| crystal | system | theory | remark | E_rxn (separated products vs. separated reactants) [eV] | reaction energy ΔE, separated reactants → adsorbed products (before desorption) [eV] | desorption energy of the gaseous product [eV] |
|---|---|---|---|---|---|---|
| hydroxyl-terminated α-Al₂O₃(0001), 15.3 bridging OH per nm² | reaction O-H* + ZrCl4 → O-ZrCl3* + HCl (first ligand exchange), lateral cell area of 1.37 nm² | rev-vdW-DF2//r2SCAN+rVV10 | not checked against measurements; other bonds change too | -1.51 | -2.16 | 0.66 |